First-principles data

LiMgN2H18B3 (P63/m) | r2SCAN + spin-orbit coupling | r2SCAN-calculated gap including spin-orbit effects: 6.99 eV